Computed values

At the r2SCAN level, monoclinic H4S2SeTeY4 (C2/m) shows a mean distance from the Y site to its 3 nearest neighbours of 2.220 Å.